First-principles data

Compound	Case	Theory	Remark	Result
β-Si$_{3}$N$_{4}$(0001) slab with coverages of 6.0 nm⁻² for Si-H and 6.0 nm⁻² for NH	reaction Si-H* + HfCl4 → Si-HfCl3* + HCl, supercell area 1.50 nm², p$_{gas}$ = 10 Pa	transition-state theory on optB88-vdW//r²SCAN+rVV10	r2SCAN+rVV10 missed its lab check on sticking probabilities; with estimated vibrations	log10 of the net rate per site in s⁻¹, ignoring competing reactions (150 °C) -20.5; log10 of the net rate per site in s⁻¹, ignoring competing reactions (250 °C) -16.8; log10 of the net rate per site in s⁻¹, ignoring competing reactions (350 °C) -14.3; log10 of the net rate per site in s⁻¹, ignoring competing reactions (450 °C) -12.4
non-crystalline SiO$_{2}$ with 4.1 surface OH groups per square nanometer	reaction O-H* + Ru(C6H6)(chd) → O-Ru(C6H6)(chd·H)* (Ru(C6H6)(chd) = (benzene)(1,3-cyclohexadiene)ruthenium) at a full inhibitor layer of acetic acid (bound by AcOH + OH* → C2H3O2* + H2O; 3.4 per nm²), less one molecule per cell,, supercell area 1.45 nm², p$_{gas}$ = 10 Pa	transition-state theory on optB88-vdW//r²SCAN+rVV10	not checked against measurements; a spectator ligand has slipped on or left its metal; an unconfirmed saddle; one patch of a glass that a learned potential made; the product can fall back, so it assumes a further step that takes 1 s; the slab has a lower form; with estimated vibrations	log10 of the net rate per site in s⁻¹, ignoring competing reactions (150 °C) -14.9; log10 of the net rate per site in s⁻¹, ignoring competing reactions (250 °C) -14.9; log10 of the net rate per site in s⁻¹, ignoring competing reactions (350 °C) -15.0
clean tungsten (110) surface	reaction HfCp(NMe2)3 → Hf(C5H5)(NMe2)2* + NMe2* (HfCp(NMe2)3 = (cyclopentadienyl)tris(dimethylamido)hafnium) at a full inhibitor layer of isopropanol (bound by iPrOH → C3H7O* + ½ H2; 4.0 per nm²), less one molecule per cell,, supercell area 1.48 nm², p$_{gas}$ = 10 Pa	transition-state theory on optB88-vdW//r²SCAN+rVV10	not checked against measurements; a product has no bond to the surface, and might desorb; an unconfirmed saddle; the inhibitors move aside, over an unknown barrier; the product can fall back, so it assumes a further step that takes 1 s; with estimated vibrations	log10 of the net rate per site in s⁻¹, ignoring competing reactions (150 °C) -28.0; log10 of the net rate per site in s⁻¹, ignoring competing reactions (250 °C) -26.2; log10 of the net rate per site in s⁻¹, ignoring competing reactions (350 °C) -25.2
clean ruthenium (0001) surface	reaction HfCl4 → HfCl3* + Cl* at a full inhibitor layer of 2,2,6,6-tetramethyl-3,5-heptanedione (enol) (bound by Hthd → C11H19O2* + ½ H2; 1.9 per nm²), supercell area 1.57 nm², p$_{gas}$ = 10 Pa	transition-state theory on r²SCAN+rVV10	not checked against measurements; a higher saddle may lie on the way; other bonds change too; the inhibitors move aside, over an unknown barrier; with estimated vibrations	log10 of the net rate per site in s⁻¹, ignoring competing reactions (150 °C) 4.2; log10 of the net rate per site in s⁻¹, ignoring competing reactions (250 °C) 4.1; log10 of the net rate per site in s⁻¹, ignoring competing reactions (350 °C) 4.1